Simulation summary

When ScZnGa<sub>2</sub> (#166) is calculated with MS-PBEl, the mean density of states in a window of roughly ±0.2 eV centred on E<sub>F</sub> is 0.352 states/eV per atom and the mean carrier speed at the Fermi energy is 5.907 10⁵ m/s.